First-principles data

formula; case; method; shortest bond from adsorbate N to surface Pt [Å]
NH3 on a (2×2)-O overlayer at fcc hollows on Pt(111), θ_O = 1/4 ML; molecular adsorption, coverage 0.94 nm⁻²; vdW-DF2; 2.24